Calculated properties

BaCoAl4 in Pmma | r²SCAN | density 4.10 g/cm³ | energy above competing phases 61 meV/atom | cohesive energy 3.86 eV/atom | states at Fermi level 0.44 per eV per atom
HfNb3Se2 in Cm | r²SCAN+rVV10 | density 8.57 g/cm³ | energy above competing phases 30 meV/atom | cohesive energy 6.15 eV/atom | states at Fermi level 0.35 per eV per atom
Pd5Si2 in C2/c | r²SCAN | density 9.49 g/cm³ | energy above competing phases 40 meV/atom | cohesive energy 4.86 eV/atom | states at Fermi level 0.31 per eV per atom
RbNiO2 in I-42d | r²SCAN+U | density 4.56 g/cm³ | energy above competing phases 58 meV/atom
SrY4Si3O13 in P63 | r²SCAN | density 4.66 g/cm³ | energy above competing phases -7 meV/atom | cohesive energy 6.87 eV/atom
KBa7Hf8N16 in Amm2 | r²SCAN | density 7.69 g/cm³ | energy above competing phases 44 meV/atom | cohesive energy 5.95 eV/atom | states at Fermi level 0.32 per eV per atom
half-Heusler MgPdSb in F-43m | r²SCAN+rVV10 | density 6.80 g/cm³ | energy above competing phases -48 meV/atom | cohesive energy 3.67 eV/atom | states at Fermi level 0.40 per eV per atom
Pb7Cr8PoO32 in P1 | r²SCAN | density 6.15 g/cm³ | energy above competing phases 32 meV/atom | cohesive energy 4.65 eV/atom
OsSbS in P21/c | r²SCAN+rVV10 | density 10.28 g/cm³ | energy above competing phases -50 meV/atom | cohesive energy 5.11 eV/atom [experimental value: density 10.35 g/cm³ (arsenopyrite type, 298 K, X-ray density)]
Tm2V61C60H3 in C2/m | r²SCAN | density 6.06 g/cm³ | states at Fermi level 0.495 per eV per atom
Ta3Ag in C2/m | PBEsol | density 15.50 g/cm³ | energy above competing phases 59 meV/atom | states at Fermi level 0.97 per eV per atom
Sc4TiN4 in I4/m | r²SCAN | density 4.26 g/cm³ | energy above competing phases 69 meV/atom | cohesive energy 6.32 eV/atom | states at Fermi level 0.34 per eV per atom
beta-ZnC2O4 | r²SCAN | density 3.50 g/cm³ | energy above competing phases 81 meV/atom | cohesive energy 5.34 eV/atom
Ni6BP2 in I4/mmm | r²SCAN | density 7.18 g/cm³ | energy above competing phases 60 meV/atom | cohesive energy 4.94 eV/atom | states at Fermi level 0.57 per eV per atom
Mn2Cr5SbO12 in P-3m1 | r²SCAN+U | density 5.19 g/cm³ | energy above competing phases 36 meV/atom
La2UO6 in Fddd | r²SCAN | density 7.91 g/cm³ | energy above competing phases 11 meV/atom | cohesive energy 7.04 eV/atom
OsGa2 in Fddd | r²SCAN+rVV10 | density 13.04 g/cm³ | energy above competing phases 29 meV/atom | cohesive energy 5.10 eV/atom
LiGaSiTeS3 in P1 | r²SCAN | density 3.31 g/cm³ | energy above competing phases 45 meV/atom | cohesive energy 3.72 eV/atom
ZrAs in R3m | PBEsol | density 6.95 g/cm³ | energy above competing phases 35 meV/atom | states at Fermi level 0.25 per eV per atom
Be3ScN3 in P-31m | r²SCAN | density 3.25 g/cm³ | cohesive energy 5.60 eV/atom
CoGaAl2 in P42/mnm | r²SCAN+rVV10 | density 5.07 g/cm³ | energy above competing phases 26 meV/atom | cohesive energy 4.17 eV/atom | states at Fermi level 0.21 per eV per atom
In3Ga4O9(AsO4) in R-3 | r²SCAN+rVV10 | density 6.31 g/cm³ | energy above competing phases 105 meV/atom | cohesive energy 4.72 eV/atom
Ti4S9 in R-3m | r²SCAN+rVV10 | density 3.19 g/cm³ | energy above competing phases 148 meV/atom | cohesive energy 4.90 eV/atom | states at Fermi level 0.38 per eV per atom
LaV2N4 in Cmcm | r²SCAN | density 6.47 g/cm³ | energy above competing phases 222 meV/atom | cohesive energy 5.72 eV/atom | states at Fermi level 0.34 per eV per atom